DFT results

HSE06 predicts that the (101) surface of rutile vanadium dioxide (slab thickness = 7.2 Å) has a total magnetic moment per atom of 0.3 μB per atom. r²SCAN gives cubic BaPdSn in P2₁3, #198 a mean atomic volume of 31 Å³ per atom. HSE06 gives the (010) surface of HfZrW2C4 in C2/m (6.3 Å film) a calculated E_gap of 0.0 eV. r²SCAN gives the Ta_Hf defect in tetragonal BaHfN₂ in P4/nmm, #129 (substituted fraction x = 1/8) a lattice constant a of 4.126 angstrom, a unit-cell edge length c of 8.354 angstrom, a mean distance between the dopant and its 5 nearest neighbours of 2.068 angstrom and a change in cell volume per atom of -0.760 %. r²SCAN predicts that monoclinic Sc₈C₂O in C2/m, #12 has a shortest interatomic distance of 2.207 angstrom. AM05 predicts that the Pt_Ag defect (next to 3 Te) in hexagonal Rb₂Ag₂SeTe in P6̄m2, #187 (substituted fraction x = 1/8) (remark: doubtful: the moment doesn't fit the electron count, so bands are partly filled on this k-mesh) has a total magnetization of the cell of 0.555 Bohr magnetons and a highest spin magnetic moment among all atomic sites of 0.190 Bohr magnetons. PBEsol gives the (010) surface of Ni2AuAgSn4 in C2/m (8.2 Å film) an electronic DOS in a window of about ±0.2 eV centered on the Fermi energy of 0.672 states/eV per atom. MS-B86bl predicts that the (001) surface of UGeO4 in I41/a (11.0 Å film) (remark: doubtful: it includes the strain energy of another functional's geometry) has a surface energy of 0.6 J m⁻². r²SCAN+SOC gives the neutral V_Ge defect (site 1 of 4) in triclinic GeSiC in P1, #1 (48-atom cell, chemical potentials of the pure elements) (remark: doubtful: it includes the strain energy of another functional's geometry) a defect formation energy of -0.6 eV. r²SCAN gives Y2Ag2MgGa2 in C2/m a mean atomic volume of 21 Å³ per atom. r²SCAN+SOC predicts that the (101̄0) surface of hexagonal BaAg₂Al in P6₃/mmc, #194 (slab thickness = 11.9 Å) (remark: doubtful: it includes the strain energy of another functional's geometry) has a surface energy of 0.9 J m⁻². PBEsol predicts that monoclinic CsPd₂F₅ in C2/c, #15 has an electronic DOS in a window of about ±0.4 eV centered on the Fermi energy of 0.523 states/eV per atom.